First-principles data

We ran PBEsol ΔSCF on r2SCAN+rVV10 geometries on a C atom (in C6H19HfN4; bonded to 2 H, N and C; one of 2 alike) of the adsorbed product of the step O-Hf(NEtMe)3* + N2H4 → O-Hf(NEtMe)2(NHNH2)* + HNEtMe (earlier: Hf(NEtMe)4 binds at O-H and loses NEtMe as HNEtMe) on α-cristobalite SiO$_2$(101) surface with 4.9 single silanol groups per nm² (at a coverage of 0.61/nm²) (remark: its lab check passed, but had no case like this; the product may have lower forms) and found that its BE(C 1s) relative to E$_{vac}$ of the surface prior to adsorption (single-line experimental calibration) is 290.75 eV.